Simulation summary

A Cu-for-Cr substitution (Cu_Cr) in CrSnO2 [P63/mmc, No. 194] (on 1 of 8 sublattice sites) was studied in HSE06 hybrid DFT (remark: doubtful), where its maximum site-projected spin moment equals 2.919 μ_B.
A neutral vacancy on the Ta sublattice (V_Ta) in TaFeB4 [P6/mmm, No. 191] (24-atom simulation cell) was studied in r2SCAN meta-GGA, where its DOS near EF (about ±0.4 eV) equals 0.444 states/eV per atom.
CrPd3Pt [Cm, No. 8] was studied in r2SCAN meta-GGA, where its V/N equals 14.9 Å^3/atom.
BaCa4Te5 [C2/m] was studied in HSE06 hybrid DFT, where its V/N equals 34.7 Å^3/atom.